Computed values

SrMgCu$_2$As$_2$ (space group P$\bar{3}$m1) | r2SCAN | energy of formation -0.69 eV per atom